Calculated properties

| Compound | Space group | Method | Remark | Excess enthalpy over a mechanical mixture of I-4m2 BaAuAgGe2 and I-4m2 BaAuAgSn2 [meV/atom] |
|---|---|---|---|---|
| Ba2Au2Ag2SnGe3 | C2 | PET-OMat-S (machine-learned potential) | doubtful: the cell and its end members may not have kept one structure | -1.828 |
| Ba2Au2Ag2Sn3Ge | #5 | DFT (r2SCAN) | doubtful: the cell and its end members may not have kept one structure | -7.712 |